Simulation summary

LDA gives cubic YSn₃ (fixed YPb₃ cell) (remark: doubtful) an electronic density of states near the Fermi level (within about 0.2 eV) of 0.528 states/eV per atom and a mean Fermi speed of 6.603 10⁵ m/s.

PBEsol gives AgCu₂Al (F4̄3m) a mean atomic volume of 13.5 Å³/atom.

Measurements on CrF3 (R-3c) find an ordered moment of 3 μB (for Cr, 4.2 K). PBEsol+U predicts that chromium(III) fluoride (R3̄c) (collinear AFM, moments changing sign from one (0001) plane to the next) has a max. atomic spin moment ms of 2.848 μ_B.

revPBE gives Ga₆P₄SbAs (Pm) (-3.6% biaxial strain parallel to (001)) (remark: doubtful: the gap is so narrow that the bands may be inverted) an effective mass of electrons of 0.24 mₑ.

r2SCAN predicts that BaSrHf2O6 (P4/mmm) (-1% uniaxial strain along [110]) has an effective mass of electrons of 0.48 mₑ.

PET-OMat-S (machine-learned potential) gives Mg₂MnFeO₆ (P4/mmm) an incompressibility of 151 GPa.

PBEsol predicts that ScInC₃N₆ (R3c) (remark: without LO-TO splitting) has a top zone-centre optical mode of 2230 cm⁻¹.

In the lab, unstrained SnO2 (P42/mnm) shows a band gap of 3.5 eV (approximate). GW (G₀W₀@PBE) gives cassiterite (tin dioxide) (applied [001]–[100] shear of +3.6%) a calculated Eg^dir of 2.262 eV.